1. Y5Sb3 [P63/mcm], neutral Y vacancy (15-fold site), 32-atom cell, Sb-rich: DFT-r2SCAN ΔE_f 0.43 eV